DFT results

In2Ga5As7 (I-4m2)
functional: PET-OMAD-S (machine-learned potential)
elastic stiffness c44: 41.24 GPa
ν_VRH: 0.278
Vickers hardness (empirical model): 4.733 GPa
polycrystalline longitudinal elastic wave velocity v_l: 4.348 km s⁻¹
v_t (polycrystal): 2.410 km s⁻¹
elastic-constant Debye temperature T_D: 276.2 K

In2 Ir1 Li1 (Fm3̄m)
functional: DFT (PBEsol)
elastic stiffness c44: 76.90 GPa
ν_VRH: 0.336
polycrystalline longitudinal elastic wave velocity v_l: 4.078 km s⁻¹
v_t (polycrystal): 2.026 km s⁻¹
elastic-constant Debye temperature T_D: 264.6 K

Ba1 Ga2 Ni3 (P6/mmm)
functional: MACE-MPA-0 (machine-learned potential)
elastic stiffness c44: 38.78 GPa
ν_VRH: 0.297
polycrystalline longitudinal elastic wave velocity v_l: 4.018 km s⁻¹
v_t (polycrystal): 2.158 km s⁻¹
elastic-constant Debye temperature T_D: 278.3 K

TiTaNb2 (F-43m)
functional: DFT (PBEsol)
elastic stiffness c44: 30.48 GPa
direction-averaged ω_p: 7.838 eV
ρ_0λ averaged over transport directions: 4.030 10⁻¹⁶ Ω m²
ν_VRH: 0.405
polycrystalline longitudinal elastic wave velocity v_l: 4.653 km s⁻¹
v_t (polycrystal): 1.859 km s⁻¹

Ag2 Ge2 La1 Sr1 (P3̄m1)
functional: SevenNet-0 (machine-learned potential)
elastic stiffness c44: 18.24 GPa
ν_VRH: 0.317
polycrystalline longitudinal elastic wave velocity v_l: 3.316 km s⁻¹
v_t (polycrystal): 1.718 km s⁻¹
elastic-constant Debye temperature T_D: 195.1 K

Al4AsSe3 (I4/mmm)
functional: SevenNet-0 (machine-learned potential)
elastic stiffness c44: 23.41 GPa
ν_VRH: 0.309
polycrystalline longitudinal elastic wave velocity v_l: 5.114 km s⁻¹
v_t (polycrystal): 2.689 km s⁻¹
elastic-constant Debye temperature T_D: 337.9 K

F6 Na1 Sc1 Sr1 (P312)
functional: DFT (PBEsol)
elastic stiffness c44: 35.07 GPa
ν_VRH: 0.308
polycrystalline longitudinal elastic wave velocity v_l: 5.061 km s⁻¹
v_t (polycrystal): 2.667 km s⁻¹
elastic-constant Debye temperature T_D: 356.7 K

CaSn2S3 (I4/mmm)
functional: DFT (PBEsol)
elastic stiffness c44: 17.70 GPa
ν_VRH: 0.273
polycrystalline longitudinal elastic wave velocity v_l: 4.852 km s⁻¹
v_t (polycrystal): 2.711 km s⁻¹
elastic-constant Debye temperature T_D: 314.0 K

Hf1 N2 Zn1 (R3̄m)
functional: PET-MAD-S 1.6 (machine-learned potential)
elastic stiffness c44: 49.96 GPa
ν_VRH: 0.311

Ni2 Pd1 Pt1 (P4/mmm)
functional: SevenNet-0 (machine-learned potential)
elastic stiffness c44: 93.34 GPa
ν_VRH: 0.371
polycrystalline longitudinal elastic wave velocity v_l: 4.667 km s⁻¹
v_t (polycrystal): 2.116 km s⁻¹
elastic-constant Debye temperature T_D: 299.3 K

Al2 Ga1 Mn1 (I4/mmm)
functional: PET-OMat-S (machine-learned potential)
elastic stiffness c44: 59.61 GPa
ν_VRH: 0.236
polycrystalline longitudinal elastic wave velocity v_l: 6.191 km s⁻¹
v_t (polycrystal): 3.639 km s⁻¹
elastic-constant Debye temperature T_D: 495.4 K

C1 Hf2 N3 Zr2 (P4mm)
functional: PET-OMat-S (machine-learned potential)
elastic stiffness c44: 128.1 GPa
ν_VRH: 0.233
polycrystalline longitudinal elastic wave velocity v_l: 6.562 km s⁻¹
v_t (polycrystal): 3.871 km s⁻¹
elastic-constant Debye temperature T_D: 555.6 K

Ga7N2P4As (R3m)
functional: PET-OMat-S (machine-learned potential)
elastic stiffness c44: 42.56 GPa
ν_VRH: 0.256
Vickers hardness (empirical model): 7.124 GPa
polycrystalline longitudinal elastic wave velocity v_l: 5.612 km s⁻¹
v_t (polycrystal): 3.215 km s⁻¹
elastic-constant Debye temperature T_D: 401.5 K

Bi1 Cd2 Ga1 O6 (R3)
functional: MACE-MPA-0 (machine-learned potential)
elastic stiffness c44: 46.25 GPa
ν_VRH: 0.337
polycrystalline longitudinal elastic wave velocity v_l: 5.115 km s⁻¹
v_t (polycrystal): 2.536 km s⁻¹
elastic-constant Debye temperature T_D: 362.2 K

Ca1 Ga3 Ir1 (I4mm)
functional: PET-OMat-S (machine-learned potential)
elastic stiffness c44: 18.74 GPa
ν_VRH: 0.385
polycrystalline longitudinal elastic wave velocity v_l: 3.370 km s⁻¹
v_t (polycrystal): 1.460 km s⁻¹
elastic-constant Debye temperature T_D: 180.8 K

As2 B2 Ba1 O7 (R32)
functional: PET-OMAD-S (machine-learned potential)
elastic stiffness c44: 22.49 GPa
ν_VRH: 0.316
polycrystalline longitudinal elastic wave velocity v_l: 5.494 km s⁻¹
v_t (polycrystal): 2.849 km s⁻¹
elastic-constant Debye temperature T_D: 404.8 K

Ba2SrAs2 (P-3m1)
functional: PET-OMat-S+D3(BJ) (machine-learned potential)
elastic stiffness c44: 18.29 GPa
ν_VRH: 0.328
polycrystalline longitudinal elastic wave velocity v_l: 3.208 km s⁻¹
v_t (polycrystal): 1.622 km s⁻¹
elastic-constant Debye temperature T_D: 164.1 K

Au1 In1 Sb1 (P4/nmm)
functional: MACE-MPA-0 (machine-learned potential)
elastic stiffness c44: 0.61 GPa
ν_VRH: 0.462

Nb2 V1 W3 (P4/mmm)
functional: PET-MAD-S 1.6 (machine-learned potential)
elastic stiffness c44: 62.95 GPa
ν_VRH: 0.341
polycrystalline longitudinal elastic wave velocity v_l: 4.482 km s⁻¹
v_t (polycrystal): 2.203 km s⁻¹
elastic-constant Debye temperature T_D: 291.1 K

Be3 Cd1 Se1 Te3 (R3m)
functional: GFN1-xTB (tight binding)
elastic stiffness c44: 27.47 GPa
ν_VRH: 0.278
polycrystalline longitudinal elastic wave velocity v_l: 4.696 km s⁻¹
v_t (polycrystal): 2.605 km s⁻¹
elastic-constant Debye temperature T_D: 302.6 K

H6 K2 O6 Si1 (R3̄)
functional: MACE-MPA-0 (machine-learned potential)
elastic stiffness c44: 16.28 GPa
ν_VRH: 0.362
polycrystalline longitudinal elastic wave velocity v_l: 4.571 km s⁻¹
v_t (polycrystal): 2.124 km s⁻¹
elastic-constant Debye temperature T_D: 328.4 K

Bi4 P2 S3 (P3̄m1)
functional: PET-MAD-S 1.6+D3(BJ) (machine-learned potential)
elastic stiffness c44: 27.07 GPa
ν_VRH: 0.264

Sn2Ge7Si3 (P3m1)
functional: SG4
elastic stiffness c44: 32.49 GPa
ν_VRH: 0.269
Vickers hardness (empirical model): 5.493 GPa
polycrystalline longitudinal elastic wave velocity v_l: 4.867 km s⁻¹
v_t (polycrystal): 2.736 km s⁻¹
elastic-constant Debye temperature T_D: 315.8 K

Ba2HgO3 (R-3m)
functional: MACE-MPA-0 (machine-learned potential)
elastic stiffness c44: 7.09 GPa
ν_VRH: 0.391
polycrystalline longitudinal elastic wave velocity v_l: 3.483 km s⁻¹
v_t (polycrystal): 1.473 km s⁻¹
elastic-constant Debye temperature T_D: 173.3 K

CaMg2PAs (P3m1)
functional: PET-MAD-S 1.6 (machine-learned potential)
elastic stiffness c44: 45.37 GPa
ν_VRH: 0.183
polycrystalline longitudinal elastic wave velocity v_l: 6.197 km s⁻¹
v_t (polycrystal): 3.858 km s⁻¹
elastic-constant Debye temperature T_D: 449.0 K

Ag1 Ca2 Ga1 (Fm3̄m)
functional: DFT (PBEsol)
elastic stiffness c44: 35.75 GPa
direction-averaged ω_p: 5.449 eV
ρ_0λ averaged over transport directions: 11.44 10⁻¹⁶ Ω m²
ν_VRH: 0.277
polycrystalline longitudinal elastic wave velocity v_l: 4.041 km s⁻¹
v_t (polycrystal): 2.244 km s⁻¹

Ir2Cu (I4/mmm)
functional: PET-OMAD-S (machine-learned potential)
elastic stiffness c44: 138.2 GPa
ν_VRH: 0.249
polycrystalline longitudinal elastic wave velocity v_l: 4.873 km s⁻¹
v_t (polycrystal): 2.817 km s⁻¹
elastic-constant Debye temperature T_D: 392.4 K

Au2 Co1 O2 S2 Sr2 (I4/mmm)
functional: MACE-MPA-0 (machine-learned potential)
elastic stiffness c44: 20.48 GPa
ν_VRH: 0.326
polycrystalline longitudinal elastic wave velocity v_l: 3.769 km s⁻¹
v_t (polycrystal): 1.915 km s⁻¹
elastic-constant Debye temperature T_D: 247.5 K

As4 Ba3 P2 Sr3 (P6̄2m)
functional: PET-OMAD-S (machine-learned potential)
elastic stiffness c44: 25.60 GPa
ν_VRH: 0.280
polycrystalline longitudinal elastic wave velocity v_l: 3.832 km s⁻¹
v_t (polycrystal): 2.118 km s⁻¹
elastic-constant Debye temperature T_D: 222.6 K

Au2 Mg1 Si1 Te4 (I4̄2m)
functional: DFT (PBEsol)
elastic stiffness c44: 21.18 GPa
ν_VRH: 0.371
polycrystalline longitudinal elastic wave velocity v_l: 3.286 km s⁻¹
v_t (polycrystal): 1.488 km s⁻¹
elastic-constant Debye temperature T_D: 160.7 K

Ge1 Ti3 (Pm3̄m)
functional: PET-OMAD-S (machine-learned potential)
elastic stiffness c44: 59.21 GPa
ν_VRH: 0.381

Na2HgSiTe4 (I-42m)
functional: MACE-MPA-0 (machine-learned potential)
elastic stiffness c44: 3.75 GPa
ν_VRH: 0.381